Crystal  Symmetry  Case  Method  Remark  Result  lab value
Y2CoAgO6  R-3  -  PET-OMat-S (machine-learned potential)  -  lowest q = 0 optical phonon frequency ν_opt (minus sign if imaginary) 140.3 cm-1  -
Co4 N12 O1 P6  I-43m  -  PET-OMat-S (machine-learned potential)  not the ground state  lowest q = 0 optical phonon frequency ν_opt (minus sign if imaginary) 137.8 cm-1  -
CaYAg2Sn2  P-3m1  -  GGA-PBEsol  -  lowest q = 0 optical phonon frequency ν_opt (minus sign if imaginary) -56.26 cm-1  -
C₈H₁₂N₄  P-1  P = 0.5 GPa  HSE06+D3(BJ)  -  lowest q = 0 optical phonon frequency ν_opt (minus sign if imaginary) 74.06 cm-1  -
Ag1 Ga1 Pd1 Pt1  P4mm  -  PET-OMAD-S (machine-learned potential)  -  lowest q = 0 optical phonon frequency ν_opt (minus sign if imaginary) 84.17 cm-1  -
Ba1 Pb3 S4  Cmmm  -  PET-OMat-S (machine-learned potential)  -  lowest q = 0 optical phonon frequency ν_opt (minus sign if imaginary) -70.29 cm-1  -
C₅H₃ClN₂O₂  P1  -  r2SCAN+D3(BJ)  -  lowest q = 0 optical phonon frequency ν_opt (minus sign if imaginary) 58.89 cm-1  -
Al3 Nb1 O7  Pnma  -  r²SCAN  -  lowest q = 0 optical phonon frequency ν_opt (minus sign if imaginary) -43.86 cm-1; one-third of the trace of the high-frequency dielectric tensor 3.424; direction-averaged n(0) 1.850  -
Ni6FeCo5  Immm  -  MEAM (force field)  -  lowest q = 0 optical phonon frequency ν_opt (minus sign if imaginary) -110.4 cm-1  -
C4 Cr2 Hf1 Ta1  P2/m  -  MACE-MPA-0 (machine-learned potential)  not the ground state  lowest q = 0 optical phonon frequency ν_opt (minus sign if imaginary) -85.03 cm-1  -
C1 Cd1 Ni2 Ru1  P4/mmm  -  GGA-PBEsol  -  lowest q = 0 optical phonon frequency ν_opt (minus sign if imaginary) 102.2 cm-1  -
Ni4 Pb4 Y3  Immm  -  GGA-PBEsol  -  lowest q = 0 optical phonon frequency ν_opt (minus sign if imaginary) 16.06 cm-1  -
β-InSe  P6₃/mmc  -  PET-MAD-S 1.6+D3(BJ) (machine-learned potential)  -  lowest q = 0 optical phonon frequency ν_opt (minus sign if imaginary) 17.67 cm-1  -
ordered In₀.₂₅Al₀.₇₅Sb₀.₂₅As₀.₇₅  Pmm2  -  GGA-PBEsol  -  lowest q = 0 optical phonon frequency ν_opt (minus sign if imaginary) 55.01 cm-1  -
Ag2 Cl6 Na1 Y1  R3  -  GGA-PBEsol  -  lowest q = 0 optical phonon frequency ν_opt (minus sign if imaginary) 41.14 cm-1; one-third of the trace of the high-frequency dielectric tensor 3.612; direction-averaged n(0) 1.901; birefringence n_∥ − n_⊥ relative to the optic axis -0.005  -
Cl1 H1 Hf1 S1  R3m  -  rVV10  -  lowest q = 0 optical phonon frequency ν_opt (minus sign if imaginary) 166.7 cm-1  -
As1 Ta1 Te1  P4/nmm  -  MACE-MPA-0 (machine-learned potential)  -  lowest q = 0 optical phonon frequency ν_opt (minus sign if imaginary) 51.16 cm-1  -
As1 In1 Na1  C2/m  -  PET-MAD-S 1.6 (machine-learned potential)  -  lowest q = 0 optical phonon frequency ν_opt (minus sign if imaginary) 72.09 cm-1  -
Mg1 Pb3 S6 Sn2  P3m1  -  GGA-PBEsol  -  lowest q = 0 optical phonon frequency ν_opt (minus sign if imaginary) 30.78 cm-1  -
Co1 Pt1 Sn1  C2/m  -  MACE-MPA-0 (machine-learned potential)  -  lowest q = 0 optical phonon frequency ν_opt (minus sign if imaginary) 65.16 cm-1  -
Ba1 Bi1 Na1 S3  P2₁/m  -  MACE-MPA-0 (machine-learned potential)  -  lowest q = 0 optical phonon frequency ν_opt (minus sign if imaginary) 29.78 cm-1  -
C₁₀H₈Br₂Cl₂N₂Pd  P-1  -  rVV10  -  lowest q = 0 optical phonon frequency ν_opt (minus sign if imaginary) 42.43 cm-1  -
C4H10Se  P21  -  rVV10  -  lowest q = 0 optical phonon frequency ν_opt (minus sign if imaginary) 34.72 cm-1  -
Mo6 Nb1 W5  Immm  -  PET-OMat-S (machine-learned potential)  -  lowest q = 0 optical phonon frequency ν_opt (minus sign if imaginary) 115.3 cm-1  -
Co1 Ru3 Ti3 W1  P4mm  -  DFT-LDA  doubtful  lowest q = 0 optical phonon frequency ν_opt (minus sign if imaginary) 70.89 cm-1  -
Fe1 Ga3 Ir2  P4/mmm  -  GGA-PBEsol  -  lowest q = 0 optical phonon frequency ν_opt (minus sign if imaginary) 70.49 cm-1  -
ordered ZrVS₃.₅Se₀.₅  Cm  -  MACE-MPA-0 (machine-learned potential)  -  lowest q = 0 optical phonon frequency ν_opt (minus sign if imaginary) 23.78 cm-1  -
Au5 Zn3  P4/mmm  -  MACE-MPA-0 (machine-learned potential)  -  lowest q = 0 optical phonon frequency ν_opt (minus sign if imaginary) 37.50 cm-1  -
Hg4 Se2 Te5 Zn3  R3m  -  Stillinger-Weber (force field)  -  lowest q = 0 optical phonon frequency ν_opt (minus sign if imaginary) 19.15 cm-1  -
Co1 Pd4 Sn5  P4/mmm  -  MACE-MPA-0 (machine-learned potential)  -  lowest q = 0 optical phonon frequency ν_opt (minus sign if imaginary) 17.40 cm-1  -
SrLaAlO4  I4mm  -  GGA-PBEsol  -  lowest q = 0 optical phonon frequency ν_opt (minus sign if imaginary) 119.1 cm-1; one-third of the trace of the high-frequency dielectric tensor 4.367; direction-averaged n(0) 2.090; birefringence n_∥ − n_⊥ relative to the optic axis 0.023  SrLaAlO4 (I4/mmm): refractive index = 1.9865 (at 589 nm, greatest principal value); SrLaAlO4 (tetragonal, I4/mmm): electronic permittivity = 4.2 (along a, infrared reflectance)
RuIr8  I4/mmm  -  GFN1-xTB (tight binding)  -  lowest q = 0 optical phonon frequency ν_opt (minus sign if imaginary) 38.87 cm-1  -